DFT results

With r²SCAN-L, we obtain for Ti substituting for V in V2MoMn in Fm-3m (25% Ti) an average DOS within approximately ±0.4 eV of the Fermi level of 0.860 states/eV per atom.
With r²SCAN+SOC, we obtain for a substitutional tantalum impurity at the scandium site in Ni₂P₂Sc in P-3m1 (1 of 6 replaced) a substitutional energy of 1.54 eV.
With PBEsol, we obtain for Al₅BaPd₂ in Immm an average DOS within approximately ±0.4 eV of the Fermi level of 0.344 states/eV per atom.
With r2SCAN, we obtain for Ge substituting for Mn in τ-MnAl in P4/mmm (1 in 16) a unit-cell parameter a of 2.706 angstrom, a cell length c of 3.724 angstrom, an average nearest-neighbor distance at the 12-coordinate dopant site of 2.702 angstrom and a relative change in volume per atom of 1.730 %.
Calculations on a substitutional lead impurity at the bismuth site in BiKO₂ in C2/c (1 of 8 replaced) with r²SCAN+rVV10 yield a calculated maximum gap around the Fermi energy of 1.595 eV and a calculated energy gap between occupied and unoccupied states of 0.256 eV.
Calculations on AlInSSe in Cm with MS2 yield an average DOS within approximately ±0.4 eV of the Fermi level of 0.080 states/eV per atom.
Calculations on Ru₁₇Zr in P-6m2 (far configuration) with optB88-vdW (remark: doubtful: it includes the strain energy of another functional's geometry) yield a defect–defect interaction energy (negative if attractive) of 0.162 eV.
Calculations on OP₂Ti₆ in C2/m with HSE06 (remark: doubtful: it includes the strain energy of another functional's geometry) yield an enthalpy of formation of -1.42 eV per atom.